DFT results

PET-OMat-S (machine-learned potential) gives TiGaAl2Sb4 in P-4m2 a heat of formation of -0.02 eV atom⁻¹.